Computed values

When IrPtAl2 (P4/mmm) is calculated with PBEsol, the electronic density of states near the Fermi level (within about 0.2 eV) is 0.395 states/eV per atom, the avg. Fermi velocity vF is 5.418 10⁵ m/s, the Drude ħω_p (rms average over x, y and z) is 6.185 eV, the Drude ħω_p (ab-plane component) is 6.953 eV, the Drude ħω_p (c-axis component) is 4.252 eV and the directionally averaged resistivity–mean free path product is 10.32 10⁻¹⁶ Ω m².
We ran r2SCAN+SOC on TiTaC2 (Pmmn) (+1.6% uniaxial strain along [100]) and found that its electronic density of states near the Fermi level (within about 0.2 eV) is 0.285 states/eV per atom, its strain-induced change in total energy is 4.509 meV/atom and its uniaxial stress (tension positive) is 8.268 GPa.
When layered LiMoO2 (R-3m) is calculated with PBEsol, the electronic density of states near the Fermi level (within about 0.2 eV) is 0.248 states/eV per atom and the avg. Fermi velocity vF is 6.752 10⁵ m/s.
When ordered Ba0.5Sr0.5PbO3 (P4/mmm) is calculated with r2SCAN (remark: doubtful), the electronic density of states near the Fermi level (within about 0.2 eV) is 0.076 states/eV per atom.
When PdNiSi2 (Pmc21) (-2.4% uniaxial strain along [100], other dimensions held) is calculated with PBE, the electronic density of states near the Fermi level (within about 0.2 eV) is 0.280 states/eV per atom.
We ran PBE on Pr3CdC (Pm-3m) and found that its electronic density of states near the Fermi level (within about 0.2 eV) is 4.119 states/eV per atom, its spin polarisation in the vicinity of the Fermi level is 76.36 % and its highest spin moment of any atom is 1.973 Bohr magnetons.
We ran PW91 on VNbCB (R3m) (+3% uniaxial strain along [0001]) and found that its electronic density of states near the Fermi level (within about 0.2 eV) is 0.501 states/eV per atom, its avg. Fermi velocity vF is 3.513 10⁵ m/s, its strain-induced change in total energy is 9.320 meV/atom and its uniaxial stress (tension positive) is 9.588 GPa.
When MoCo9 (P-6m2) is calculated with r2SCAN, the electronic density of states near the Fermi level (within about 0.2 eV) is 0.842 states/eV per atom, the spin polarisation in the vicinity of the Fermi level is -54.45 % and the highest spin moment of any atom is 1.934 Bohr magnetons.